DFT results

## Ruddlesden–Popper Ba3Sn2O7, Al at the Sn position, in the growth that favours it most
r2SCAN with HSE06 band edges results
remark: further charges may be stable
defect formation energy at mid-gap: 1.28 eV

## NiPd14Zn (Amm2)
r2SCAN+SOC results
magnetic anisotropy energy density: 0.11 MJ/m³
E_MAE: 0.16 meV per magnetic atom

## 6H-perovskite Ba3ZnRu2O9
r2SCAN+SOC results
magnetic anisotropy energy density: 0.084 MJ/m³
E_MAE: 0.054 meV per magnetic atom

## cubic Hf3N4 (I-43d), Nb on Hf's site, in equilibrium with the phases into which the crystal would decompose
r2SCAN with HSE06 band edges results
formation energy at the VBM for charge state +1: -0.58 eV
formation energy at the VBM for charge state 0: 1.33 eV
formation energy at the VBM for charge state -1: 3.34 eV
formation energy at the VBM for charge state -2: 5.54 eV
formation energy at the VBM for charge state -3: 7.70 eV